Simulation summary

InGaZnO4 in the amorphous phase, O atom (bonded to 3 Ga; 3.04 Å from the defect) at interstitial H (charge -1; as a hydroxyl; nearest metals Ga at 2.5 Å, Ga at 2.5 Å, Ga at 2.8 Å, Ga at 2.9 Å and In at 3.0 Å) by r2SCAN (remark: not checked against measurements; a learned potential made the glass; metals trap two of the electrons, and in HSE06 such forms are almost never as stable as charge +1; includes a lasting rearrangement of the glass; without the cell's charged background, about 0.2 eV higher per unit of positive charge; with the core hole its sign may differ) => initial-state O 1s core-level binding energy shift relative to the O average in the defect-free film 0.03 eV, O 1s binding energy shift in the initial-state approximation, relative to the same atom without the defect -0.87 eV
amorphous indium gallium zinc oxide with an atomic ratio of In:Ga:Zn = 1:1:2, O atom (bonded to 1 In and 3 Zn; 3.29 Å from the defect) at an O vacancy holding one H (charge -1; as H on metal; the missing O was bonded to 1 In, 1 Ga and 2 Zn; nearest metals Zn at 2.1 Å, In at 2.3 Å, Zn at 2.3 Å, Ga at 2.5 Å and Ga at 3.4 Å) by r2SCAN (remark: not checked against measurements; a learned potential made the glass; metals trap two of the electrons, and in HSE06 such forms are almost never as stable as charge +1; includes a lasting rearrangement of the glass; without the cell's charged background, about 0.2 eV higher per unit of positive charge; with the core hole its sign may differ) => initial-state O 1s core-level binding energy shift relative to the O average in the defect-free film 0.28 eV, O 1s binding energy shift in the initial-state approximation, relative to the same atom without the defect 0.13 eV
amorphous indium gallium zinc oxide with an atomic ratio of In:Ga:Zn = 5:1:3, O atom (bonded to 2 In and 2 Zn; 2.97 Å from the defect) at an O vacancy (charge +2; the missing O was bonded to 3 In; nearest metals In at 2.3 Å, In at 2.6 Å, In at 2.6 Å, Zn at 2.9 Å and In at 2.9 Å) by r2SCAN (remark: not checked against measurements; a learned potential made the glass; without the cell's charged background, about 0.2 eV higher per unit of positive charge; with the core hole its sign may differ) => initial-state O 1s core-level binding energy shift relative to the O average in the defect-free film 0.43 eV, O 1s binding energy shift in the initial-state approximation, relative to the same atom without the defect 0.40 eV
amorphous indium gallium zinc oxide with an atomic ratio of In:Ga:Zn = 2:1:1, O atom (bonded to 1 In, 1 Ga and 2 Zn; 3.53 Å from the defect) at interstitial H (charge -1; as a hydroxyl; nearest metals Zn at 2.5 Å, Zn at 2.6 Å, In at 2.6 Å, In at 2.8 Å and Ga at 2.8 Å) by r2SCAN (remark: not checked against measurements; a learned potential made the glass; metals trap two of the electrons, and in HSE06 such forms are almost never as stable as charge +1; includes a lasting rearrangement of the glass; without the cell's charged background, about 0.2 eV higher per unit of positive charge; with the core hole its sign may differ) => initial-state O 1s core-level binding energy shift relative to the O average in the defect-free film 0.14 eV, O 1s binding energy shift in the initial-state approximation, relative to the same atom without the defect -0.08 eV
amorphous indium gallium zinc oxide with an atomic ratio of In:Ga:Zn = 4:2:3, O atom (bonded to 1 Ga and 2 Zn; to 1 In, 1 Ga and 1 Zn without the defect; 2.73 Å from the defect) at an O vacancy (charge +2; the missing O was bonded to 2 In, 1 Ga and 1 Zn; nearest metals Zn at 2.0 Å, In at 2.2 Å, Ga at 2.3 Å, In at 2.6 Å and Zn at 3.1 Å) by r2SCAN (remark: not checked against measurements; a learned potential made the glass; without the cell's charged background, about 0.2 eV higher per unit of positive charge; with the core hole its sign may differ) => initial-state O 1s core-level binding energy shift relative to the O average in the defect-free film -0.49 eV, O 1s binding energy shift in the initial-state approximation, relative to the same atom without the defect -0.22 eV